Calculated properties

When InTeSe [P2_1/c, monoclinic] is calculated with HSE, the calculated least direct gap is 1.52 eV. We ran HSE on MgB2C2 [Cmce] and found that its calculated least direct gap is 2.00 eV. When antifluorite Rb2O [Fm-3m] is calculated with HSE, the calculated least direct gap is 3.37 eV. We ran HSE on LiTlCl4 [C2/m] and found that its calculated least direct gap is 3.30 eV. When SmCrTeO6 [P-31c, trigonal] is calculated with PBE0 (remark: 4f levels left out), the calculated least direct gap is 5.50 eV. When TeSe3O9 [Cc, monoclinic] is calculated with HSE, the calculated least direct gap is 3.70 eV. We ran HSE on Sr2DyRuO6 [P2_1/c, monoclinic] (remark: 4f levels left out) and found that its calculated least direct gap is 2.55 eV and its calculated band gap with spin-orbit coupling is 2.37 eV. We ran HSE on LiCaAs [Pnma] and found that its calculated least direct gap is 1.84 eV.